| Crystal | Symmetry | Functional | Result |
|---|---|---|---|
| orthorhombic Hf2ZrAs | Cmcm | DFT-r2SCAN | nearest neighbours (Hf–As) 2.73 Å; nearest neighbours (Zr–As) 2.87 Å |
| monoclinic Sr2LaCoMnO7 | Cm | r2SCAN+U | mean Bader charge (Sr) 1.61 e; mean Bader charge (La) 2.11 e; mean Bader charge (Co) 1.57 e; mean Bader charge (Mn) 1.96 e; mean Bader charge (O) -1.26 e |